Ba₂PtSi (No. 160) by PBEsol → frequency of the lowest Γ-point optical mode (negative values denote imaginary frequencies) 60.38 cm⁻¹
MgRh₂Al (No. 123) by PBEsol → frequency of the lowest Γ-point optical mode (negative values denote imaginary frequencies) 140.9 cm⁻¹
Au₄InGa₂ (No. 166) by MACE-MPA-0 (machine-learned potential) → frequency of the lowest Γ-point optical mode (negative values denote imaginary frequencies) 32.20 cm⁻¹
Ti3Se (Cmcm) by PBEsol → frequency of the lowest Γ-point optical mode (negative values denote imaginary frequencies) 97.25 cm⁻¹
SrPdAuSi₂ (No. 119) by PBEsol → frequency of the lowest Γ-point optical mode (negative values denote imaginary frequencies) 69.20 cm⁻¹
GaAl₄As₄Sb (No. 119) by PET-MAD-S 1.6+D3(BJ) (machine-learned potential) → frequency of the lowest Γ-point optical mode (negative values denote imaginary frequencies) 60.10 cm⁻¹
Pt₇Cu₅ (No. 12) by MEAM (force field) → frequency of the lowest Γ-point optical mode (negative values denote imaginary frequencies) 52.33 cm⁻¹
lithium zinc orthogermanate (Li₂ZnGeO₄) (No. 31) by rigid-ion Morse (force field) → frequency of the lowest Γ-point optical mode (negative values denote imaginary frequencies) 101.7 cm⁻¹
MgSc₅Ni₄ (No. 123) by PBEsol → frequency of the lowest Γ-point optical mode (negative values denote imaginary frequencies) 59.21 cm⁻¹
TiCoGe₂ (No. 129) by PBEsol → frequency of the lowest Γ-point optical mode (negative values denote imaginary frequencies) 92.06 cm⁻¹
Ru₂Co₂NiAl₅ (No. 166) by SevenNet-l3i5 (machine-learned potential) → frequency of the lowest Γ-point optical mode (negative values denote imaginary frequencies) 99.30 cm⁻¹
Co4Ga3Al (P4/mmm) by SevenNet-0 (machine-learned potential) → frequency of the lowest Γ-point optical mode (negative values denote imaginary frequencies) 91.85 cm⁻¹
LiTaIrAl (No. 216) by PBEsol → frequency of the lowest Γ-point optical mode (negative values denote imaginary frequencies) 171.9 cm⁻¹
CsScCdBr₆ (No. 149) by PBEsol → frequency of the lowest Γ-point optical mode (negative values denote imaginary frequencies) 30.40 cm⁻¹
CaPdAgZn (No. 160) by PET-OMAD-S (machine-learned potential) → frequency of the lowest Γ-point optical mode (negative values denote imaginary frequencies) 79.78 cm⁻¹
MgIrAgIn (F-43m) by PET-OMAD-S (machine-learned potential) → frequency of the lowest Γ-point optical mode (negative values denote imaginary frequencies) 95.57 cm⁻¹
CoPt (No. 141) by EAM (force field) → frequency of the lowest Γ-point optical mode (negative values denote imaginary frequencies) 126.9 cm⁻¹
Pd₇In (No. 139) by MACE-MPA-0 (machine-learned potential) → frequency of the lowest Γ-point optical mode (negative values denote imaginary frequencies) 92.60 cm⁻¹
Rh3Ga (Pm-3m) by PBEsol → frequency of the lowest Γ-point optical mode (negative values denote imaginary frequencies) 143.8 cm⁻¹
strontium zincate (SrZnO₂) (No. 166) by rigid-ion Morse (force field) (remark: doubtful: it relaxed to a cell whose proportions differ from the given one's by over 8%) → frequency of the lowest Γ-point optical mode (negative values denote imaginary frequencies) -81.82 cm⁻¹
HfZr₃CN₃ (No. 99) by PBEsol → frequency of the lowest Γ-point optical mode (negative values denote imaginary frequencies) 124.5 cm⁻¹
SrLa₂SnO₆ (No. 14) by PBEsol → frequency of the lowest Γ-point optical mode (negative values denote imaginary frequencies) 52.07 cm⁻¹
barium chromate(VI) (BaCrO₄) (No. 63) by PET-MAD-S 1.6 (machine-learned potential) → frequency of the lowest Γ-point optical mode (negative values denote imaginary frequencies) 17.96 cm⁻¹
KLuO₂ (No. 194) by PBEsol → frequency of the lowest Γ-point optical mode (negative values denote imaginary frequencies) 41.61 cm⁻¹, one-third of the trace of the high-frequency dielectric tensor 3.752, mean long-wavelength refractive index 1.937, signed birefringence (nε − nω) -0.158
PtPdZn4 (C2/m) by PBEsol → frequency of the lowest Γ-point optical mode (negative values denote imaginary frequencies) 71.80 cm⁻¹
La₂AsSb (No. 123) by PET-OMat-S (machine-learned potential) → frequency of the lowest Γ-point optical mode (negative values denote imaginary frequencies) 61.26 cm⁻¹
Rh₂InSn (No. 139) by PBEsol → frequency of the lowest Γ-point optical mode (negative values denote imaginary frequencies) 81.47 cm⁻¹
Ta₂InSe₂S₂ (No. 44) by PBEsol → frequency of the lowest Γ-point optical mode (negative values denote imaginary frequencies) 38.57 cm⁻¹
Y8FeGa2 (C2/m) by MACE-MPA-0 (machine-learned potential) → frequency of the lowest Γ-point optical mode (negative values denote imaginary frequencies) 27.71 cm⁻¹
Ca₂Zn₃In (No. 8) by MACE-MPA-0 (machine-learned potential) → frequency of the lowest Γ-point optical mode (negative values denote imaginary frequencies) 61.53 cm⁻¹
CaLa₂ZrO₆ (No. 14) by PBEsol → frequency of the lowest Γ-point optical mode (negative values denote imaginary frequencies) 69.84 cm⁻¹
MnPt₆Zn₅ (No. 65) by PBEsol (remark: not the ground state) → frequency of the lowest Γ-point optical mode (negative values denote imaginary frequencies) 76.22 cm⁻¹